According to QSGW with the vertex, LiBaSF (P4/nmm) has a bandgap Eg (QSGW + vertex) of 5.92 eV and a minimum vertical gap Eg,dir at the vertex-corrected QSGW level of 5.92 eV.